Calculated properties

* CsKGa₂Pb₂ [P4mm, tetragonal]: GGA-PBEsol (remark: doubtful) density of states within about 0.2 eV of the Fermi energy 0.345 states/eV per atom
* HfZrTa₂N₄ [Pmm2, orthorhombic]: GGA-PBEsol density of states within about 0.2 eV of the Fermi energy 0.302 states/eV per atom, G_VRH 176.2 GPa, Young's modulus E in the Hill approximation 445.3 GPa, isotropic Poisson ratio (VRH) 0.264, isotropic aggregate VP 6.492 km/s, isotropic aggregate VS 3.679 km/s
* Ag₅Cu [P4/mmm, tetragonal]: HSE density of states within about 0.2 eV of the Fermi energy 0.224 states/eV per atom
* TiAg [Pmma, orthorhombic], -1.2% (010) biaxial strain: LDA density of states within about 0.2 eV of the Fermi energy 1.389 states/eV per atom, average Fermi velocity 2.354 10⁵ m/s, spin polarization near the Fermi level -6.34 %, largest atomic spin magnetic moment 0.484 Bohr magnetons
* Heusler TaNi₂Al, at the lattice parameters of HfNi₂Al: r²SCAN density of states within about 0.2 eV of the Fermi energy 0.583 states/eV per atom, average Fermi velocity 3.630 10⁵ m/s, largest atomic spin magnetic moment 0.000 Bohr magnetons, free-carrier plasma energy averaged over all directions 4.106 eV, ⟨ρλ⟩ (orientational average) 12.28 10⁻¹⁶ Ω m²
* Co₃InAl₂ [P4/mmm, tetragonal]: rSCAN density of states within about 0.2 eV of the Fermi energy 0.456 states/eV per atom
* SrPt₂Hg₃ [P6/mmm, hexagonal], at the lattice parameters of SrPt₂Zn₃: HSE density of states within about 0.2 eV of the Fermi energy 0.347 states/eV per atom
* Ta3Cr2 [I4/mmm], on the lattice of Ta3Mo2: r²SCAN density of states within about 0.2 eV of the Fermi energy 1.294 states/eV per atom